Computed values

compound & symmetry & system & method & remark & result \\
\hline
In$_{3}$Au$_{2}$P$_{5}$ & P4/mmm & in the unit cell of In$_{3}$Ga$_{2}$P$_{5}$ & r²SCAN & - & reflectance R at λ = 589 nm 60.17 %; refractive index at 589 nm 2.317; k (589 nm) 3.502; refractive index at 193 nm 1.081; k (193 nm) 2.264 \\
P$_{2}$S$_{3}$ & Pnma & - & CAM-B3LYP & doubtful & reflectance R at λ = 589 nm 25.67 %; refractive index at 589 nm 3.054; k (589 nm) 0.000 \\